First-principles data

r2SCAN-D4//ωB97X-D3(BJ) run on I-loss channel forming RuI(CO)2⁻ in DEA to gaseous RuI2(CO)2 (remark: not checked against measurements) finished: thermodynamic energy threshold E_thr at 0 K = -0.53 eV
PBE0-D3(BJ)//ωB97X-D3(BJ) run on dissociative electron ionisation of an isolated BHI2 molecule giving neutral BI2, H⁺ and 2 outgoing electrons (remark: not checked against measurements) finished: thermodynamic energy threshold E_thr at 0 K = 17.77 eV
CCSD(T)//ωB97X-D3(BJ) run on the gas-phase dissociative ionization e⁻ + BBr3(SMe2) → BBr3 + Me2S⁺ + 2 e⁻ (remark: not checked against measurements) finished: thermodynamic energy threshold E_thr at 0 K = 9.49 eV
CCSD(T)//ωB97X-D3(BJ) run on gas-phase dissociative ionization e⁻ + As(NMe2) → As⁺ + NMe2 + 2 e⁻ (remark: not checked against measurements; a ground state's spin is unsure; an atom's spin-orbit lowering may be too small) finished: thermodynamic energy threshold E_thr at 0 K = 11.90 eV